DFT results

wurtzite BeO (P63mc), vacancy of O next to interstitial H, charge -1, atom: Be with 4 O at 1.60 to 1.65 Å, 3.1 Å from the defect | HSE06 ΔSCF on r2SCAN geometries (remark: such values missed their lab check, which had only other elements) | binding-energy shift of the Be 1s photoemission peak from its position in the defect-free material -0.76 eV